Hf3Te2 in I4/mmm, no. 139, +2.4% equibiaxial strain in (001)
functional: HSE12
density of states within about 0.2 eV of the Fermi energy: 0.304 states/eV per atom

NiAuAgSn2 in P3m1, no. 156
functional: HSE06
density of states within about 0.2 eV of the Fermi energy: 0.253 states/eV per atom

RuNi3 in Pm-3m
functional: OFR2
density of states within about 0.2 eV of the Fermi energy: 1.754 states/eV per atom

Nb6W in R-3
functional: LDA
density of states within about 0.2 eV of the Fermi energy: 1.220 states/eV per atom

ZrIrPb in P-62m, no. 189
functional: r2SCAN+SOC
density of states within about 0.2 eV of the Fermi energy: 0.205 states/eV per atom

Sc3CoGa3Ge2 in P-62m, no. 189
functional: AM05
density of states within about 0.2 eV of the Fermi energy: 0.316 states/eV per atom

CaRuPb2O6 in R-3, no. 148, uniaxial strain ∥ [1-100]: +4.5%
functional: LDA
density of states within about 0.2 eV of the Fermi energy: 0.518 states/eV per atom
spin polarization P close to the Fermi level: 16.07 %
maximum local spin moment: 0.643 Bohr magnetons

Hf2FeN in P63/mmc, no. 194, using the Hf2GaN cell parameters
functional: HSE06
density of states within about 0.2 eV of the Fermi energy: 0.380 states/eV per atom
spin polarization P close to the Fermi level: 38.88 %
maximum local spin moment: 2.700 Bohr magnetons